CO2 (space group R-3c), at 2 GPa by RS-DDH → theoretical band gap 11.5 eV
Pd3CoGeSi3 (space group Pm) by DFT-PBEsol → theoretical band gap 0.0 eV
PtSnVSe6 (space group Cm), ferromagnetic (001) planes stacked antiferromagnetically by HSE12 → theoretical band gap 0.0 eV
Sn8GeC7 (space group P-4) by hybrid DFT (HSE06) → theoretical band gap 0.0 eV
SnBiCu6 (space group P-6m2) by HISS → theoretical band gap 0.0 eV
CoVGe (space group Pnma), -2.4% (001) biaxial strain, out-of-plane dimension fixed by DFT (r2SCAN) → theoretical band gap 0.0 eV
Ta2Re2STe7 (space group P3m1), on the lattice of V2Re2STe7 by hybrid DFT (HSE06) → theoretical band gap 0.0 eV
SnInNi3S2 (space group R-3m), +0.75% (0001) biaxial strain by HISS → theoretical band gap 0.0 eV
YPt3 (space group Pm-3m), on the lattice of YSn3 by LAK → theoretical band gap 0.0 eV
MnW5 (space group Cmmm) by PBEsol+DMFT → theoretical band gap 0.0 eV
C4H12Br4FeAs (space group F-43m), at 1 GPa by evGW0@r2SCAN → theoretical band gap 5.6 eV
CrRb3Te4 (space group I-43m), -0.5% (001) biaxial strain by HSE12s → theoretical band gap 0.0 eV